Simulation summary

ordered Cs1.5Rb0.5ZnCl4 (#164) / r2SCAN+rVV10 shifted to the HSE06 gap / refractive index at 589 nm (across c): 1.62 / refractive index at 589 nm (along c): 1.66